V2O3 in R-3m, +0.8% biaxial strain in the (0001) plane by DFT-PBEsol -> strain component in the direction normal to (0001) -1.887 %
rhombohedral AlNi2Ti2Sb in R3m, No. 160, under biaxial strain of +1.6% in the (0001) plane by DFT-PBEsol -> strain component in the direction normal to (0001) -1.079 %
hexagonal VMo3Te8 in P-6m2, No. 187, under biaxial strain of -3% in the (0001) plane by rev-vdW-DF2 -> strain component in the direction normal to (0001) 2.111 %
RuCo2Ni2Si10 in R-3m, +2% biaxial strain in the (0001) plane by DFT-PBE -> strain component in the direction normal to (0001) -1.477 %
rhombohedral Sn4KP3O12 in R3c, No. 161, under biaxial strain of +1.2% in the (0001) plane by DFT-PBE -> strain component in the direction normal to (0001) -0.467 %
trigonal Ga3InTeSe3 in P3m1, No. 156, under biaxial strain of -0.75% in the (0001) plane by PBE+D3(BJ) -> strain component in the direction normal to (0001) 0.425 %
trigonal SnSiGe2 in P31m, No. 157, under biaxial strain of -1.5% in the (0001) plane by DFT-PBEsol -> strain component in the direction normal to (0001) 0.644 %
rhombohedral BiTe in R-3m, No. 166, under biaxial strain of +2.25% in the (0001) plane by DFT-PBEsol -> strain component in the direction normal to (0001) -4.225 %
NaNbN2 in R-3m, +3% biaxial strain in the (0001) plane by DFT (r2SCAN) -> strain component in the direction normal to (0001) -1.145 %
rhombohedral ZnMg3Si2O8 in R-3m, No. 166, under biaxial strain of +0.8% in the (0001) plane by DFT-PBE -> strain component in the direction normal to (0001) -0.468 %
rhombohedral Zn2AsI in R3m, No. 160, under biaxial strain of -1% in the (0001) plane by DFT-PBEsol -> strain component in the direction normal to (0001) 0.589 %
Ru2Cu5Al5 in R3, +2% biaxial strain in the (0001) plane by DFT-PBE -> strain component in the direction normal to (0001) -1.454 %
ZrOs2 in P63/mmc, +2.4% biaxial strain in the (0001) plane by DFT (r2SCAN) -> strain component in the direction normal to (0001) -2.418 %
trigonal V2SnPtSe8 in P3m1, No. 156, under biaxial strain of -2% in the (0001) plane by rev-vdW-DF2 -> strain component in the direction normal to (0001) 2.192 %
rhombohedral NbVCSi in R3m, No. 160, under biaxial strain of -1.5% in the (0001) plane by DFT-PBE -> strain component in the direction normal to (0001) 1.529 %
trigonal SiGe3 in P3m1, No. 156, under biaxial strain of +1% in the (0001) plane by DFT-PBEsol -> strain component in the direction normal to (0001) -0.343 %